Computed values

* LiMg4GaO6 (space group P3112, no. 151): HSE06 theoretical lowest direct bandgap 6.10 eV, theoretical density 4.12 g cm⁻³